Q: What does PW91 give for Al2Pb [Fm-3m]?
A: The computed band-gap energy is 0.00 eV.

Task: estimate the B3PW91 result for Hg4SSeTe2 [Pm] (remark: doubtful: the k-mesh, or the interpolation on it, may be too coarse).
Answer: computed band-gap energy 0.53 eV